Calculated properties

N on O's site next to Zn on Al's site in alpha-Al2O3 [R-3c] (charge -1, spin 1/2, about C1 symmetry, nucleus: Al with 5 O at 1.87 to 1.98 Å and 1 N at 1.88 Å, 1.88 Å from the atom with the most spin) was studied in PBEsol on HSE06 geometries, where its ²⁷Al quadrupolar coupling constant equals -6.32 MHz and its integrated spin magnetization in the atom's Voronoi volume equals 0.003 electrons.